Calculated properties

densified amorphous SiO2; r²SCAN on r²SCAN+rVV10 cells (remark: the glass is a bond-switching model); calculated bandgap including band-tail states: 6.37 eV
amorphous InGaZnO4 (cooled at 3 K/ps); DD-PBE0 (remark: a learned potential made the glass; larger cells give narrower gaps); calculated bandgap with tail states included: 3.54 eV